Calculated properties

Calculations on the aqueous conversion of [Sb(SO4)(OH)(H2O)2] (seesaw, singlet, ligand bound by 1 sulfuryl O) to [Sb(HSO4)(OH)2(H2O)] (seesaw, singlet, ligand bound by 1 sulfuryl O, protonated at sulfuryl O) (balanced by liquid water; ligand, in any protonation state: sulfate) with PBE0-D3(BJ)/SMD//B3LYP-D4 with no outer waters (remark: not checked against measurements) yield a standard Gibbs energy change at 25 °C of -2.6 kJ/mol.
Calculations on the aqueous conversion of [MoO2(C6H5O2)2] (distorted octahedral, singlet, ligand bound by 2 phenolic O and 2 phenolic OH, protonated at coordinated phenolic O ×2) to [MoO(C6H4O2)(C6H5O2)(OH)] (octahedral, singlet, ligand bound by 3 phenolic O and 1 phenolic OH, protonated at coordinated phenolic O) (balanced by liquid water; ligand, in any protonation state: catecholate) with PBE0-D3(BJ)/SMD//B3LYP-D4 with no outer waters (remark: not checked against measurements) yield a standard Gibbs energy change at 25 °C of -4.1 kJ/mol.
With LC-ωPBE-D3(BJ)/SMD//B3LYP-D4 with no outer waters, we obtain for the aqueous conversion of [Hf(C2H3O2)(OH)4(H2O)]⁻ (octahedral, singlet, ligand bound by 1 carboxyl O) to [Hf(C2H3O2)(OH)4]⁻ (octahedral, singlet, ligand bound by 2 carboxyl O) (balanced by liquid water; ligand, in any protonation state: acetate) (remark: not checked against measurements) a standard Gibbs energy change at 25 °C of -1.8 kJ/mol.
Calculations on the aqueous conversion of [FeF3(H2O)2]⁻ (trigonal bipyramidal, quintet) to [FeF3(H2O)3]⁻ (octahedral, quintet) (balanced with H2O(l)) with LC-ωPBE-D3(BJ)/SMD//B3LYP-D4 with no outer waters (remark: not checked against measurements) yield a standard Gibbs energy change at 25 °C of 25.8 kJ/mol.
Calculations on the aqueous conversion of [In(S2O3)(H2O)5]⁺ (octahedral, singlet, ligand bound by 1 S) to [In(S2O3)(H2O)6]⁺ (pentagonal bipyramidal, singlet, ligand bound by 1 S) (balanced by liquid water; ligand, in any protonation state: thiosulfate) with ωB97M-V/SMD//B3LYP-D4 with 12 explicit outer waters and a learned potential's vibrations (remark: not checked against measurements; unsure by about 10 kJ/mol; a structure keeps a stray imaginary mode) yield a standard Gibbs energy change at 25 °C of 7.0 kJ/mol.
With r2SCAN-D4/SMD//B3LYP-D4 with no outer waters, we obtain for the aqueous conversion of [Co(C2H3O3)(H2O)4]⁺ (octahedral, quartet, ligand bound by 1 alcohol OH and 1 carboxyl O, protonated at coordinated alcohol O) to [Co(C2H3O3)(H2O)5]⁺ (octahedral, quartet, ligand bound by 1 carboxyl O, protonated at alcohol O) (balanced by liquid water; ligand, in any protonation state: glycolate) (remark: not checked against measurements) a standard Gibbs energy change at 25 °C of -2.6 kJ/mol.
Calculations on the aqueous conversion of [Pb(C2H3O2)(H2O)3]⁺ (roughly square pyramidal, singlet, ligand bound by 2 carboxyl O) to [Pb(C2H3O2)(H2O)4]⁺ (square pyramidal, singlet, ligand bound by 1 carboxyl O) (balanced by liquid water; ligand, in any protonation state: acetate) with ωB97M-V/SMD//B3LYP-D4 with no outer waters (remark: not checked against measurements) yield a standard Gibbs energy change at 25 °C of 15.4 kJ/mol.
Calculations on the aqueous conversion of [In(C4H5NO4)(H2O)3]⁺ (octahedral, singlet, ligand bound by 1 amine N and 2 carboxyl O) to [In(C4H5NO4)(H2O)4]⁺ (capped trigonal prismatic, singlet, ligand bound by 1 amine N and 2 carboxyl O) (balanced by liquid water; ligand, in any protonation state: L-aspartate) with r2SCAN-D4/SMD//B3LYP-D4 with no outer waters (remark: not checked against measurements) yield a standard Gibbs energy change at 25 °C of 10.1 kJ/mol.
With PBE0-D3(BJ)/SMD//B3LYP-D4 with no outer waters, we obtain for the aqueous conversion of [VO2(C4H6O6)(H2O)3]⁺ (distorted octahedral, singlet, ligand bound by 1 carboxyl O, protonated at alcohol O ×2 and carboxyl O ×2) to [VO(C4H5O6)(OH)(H2O)2]⁺ (octahedral, singlet, ligand bound by 1 alcohol O and 1 carboxyl O, protonated at alcohol O and carboxyl O ×2) (balanced by liquid water; ligand, in any protonation state: L-tartrate) (remark: not checked against measurements) a standard Gibbs energy change at 25 °C of -20.3 kJ/mol.
With LC-ωPBE-D3(BJ)/SMD//B3LYP-D4 with no outer waters, we obtain for the aqueous conversion of [TiF(OH)4]⁻ (trigonal bipyramidal, singlet) to [TiOF(OH)2]⁻ (tetrahedral, singlet) (balanced with H2O(l)) (remark: not checked against measurements) a standard Gibbs energy change at 25 °C of -20.5 kJ/mol.
With ωB97M-V/SMD//B3LYP-D4 with no outer waters, we obtain for the aqueous conversion of [Hf(C3H2O4)(OH)3(H2O)]⁻ (distorted octahedral, singlet, ligand bound by 2 carboxyl O) to [Hf(C3H2O4)(OH)3]⁻ (trigonal bipyramidal, singlet, ligand bound by 2 carboxyl O) (balanced by liquid water; ligand, in any protonation state: malonate) (remark: not checked against measurements) a standard Gibbs energy change at 25 °C of 19.7 kJ/mol.
With ωB97M-V/SMD//B3LYP-D4 with no outer waters, we obtain for the aqueous conversion of [Ga(C4H2O4)(H2O)4]⁺ (octahedral, singlet, ligand bound by 2 carboxyl O) to [Ga(C4H2O4)(H2O)5]⁺ (octahedral, singlet, ligand bound by 1 carboxyl O) (balanced by liquid water; ligand, in any protonation state: maleate) (remark: not checked against measurements) a standard Gibbs energy change at 25 °C of 5.7 kJ/mol.